## Al diffusion along the Σ11 (113)[1-10] symmetric tilt grain boundary in bcc Mo
r²SCAN results
remark: this method missed its lab check
segregation energy relative to the most stable site in bulk Mo (negative = favourable): -0.47 eV